Simulation summary

LDA run on CoCu [#65], at 10 GPa finished: net magnetization = 0.72 μB per atom
r2SCAN run on Mn₂Cr₃FeO₈ [#166] finished: net magnetization = 0.28 μB per atom [experiment: MnFe0.5Cr1.5O4 (alloy, spinel, Fd-3m): saturation moment per atom 0.111 μB]
LDA run on AlVAs₂I₂ [#38], +3% axial strain in the [100] direction finished: net magnetization = 0.00 μB per atom
PBE+U run on MgCoPtO₄ [#74] finished: net magnetization = 0.00 μB per atom
r2SCAN run on Rb₃CrF₆ [#225] finished: net magnetization = 0.30 μB per atom
r2SCAN run on CuO₂ [#227] finished: net magnetization = 0.34 μB per atom
PBE+U run on Eu2Pt7In16 [Cmmm] finished: net magnetization = 0.57 μB per atom
revTPSS run on CrFePtNi [#25] finished: net magnetization = 0.00 μB per atom
r2SCAN run on CuNiSi₂O₆ [#15] finished: net magnetization = 0.30 μB per atom
PBEsol run on LiAg₃Ir₂O₆ [#12] finished: net magnetization = 0.16 μB per atom
PBE run on Fe9Pt2Ge [Cmmm] finished: net magnetization = 1.92 μB per atom
PBE+U run on Na₄Li₂Co₃O₆ [#15] finished: net magnetization = 0.00 μB per atom
PBE run on VMoSe₄ [#11], with the lattice vectors of WMoSe₄ finished: net magnetization = 0.14 μB per atom
mBJ run on CuCrO₂ [#12], at 10 GPa finished: net magnetization = 0.00 μB per atom
PBEsol run on Cs₂NaFeF₆ [#225], ε_biax = -3% in the (001) plane finished: net magnetization = 0.50 μB per atom
PBE+U run on Lu₂Y₃V₂O₁₂ [#12] finished: net magnetization = 0.05 μB per atom
PBEsol run on FePtNi [#156], ε_biax = +2% in the (0001) plane finished: net magnetization = 1.27 μB per atom
HSE06 run on TiVO4 [I-4m2], started as I-4m2 finished: net magnetization = 0.17 μB per atom
PBE+U run on SrCo₂HfO₆ [#167] finished: net magnetization = 0.00 μB per atom
PBE run on Mn₂NiZn [#123] finished: net magnetization = 1.81 μB per atom
RPBE run on WCrO4 [Cmmm], +1.5% uniaxial strain along [001] finished: net magnetization = 0.00 μB per atom
PBE+D3(BJ) run on V2S3Te [P3m1] finished: net magnetization = 0.26 μB per atom
PBE+U run on CoZnO₂ [#166], initial symmetry C2/m finished: net magnetization = 0.75 μB per atom
PBE run on NiAs-type CrSb finished: net magnetization = 1.40 μB per atom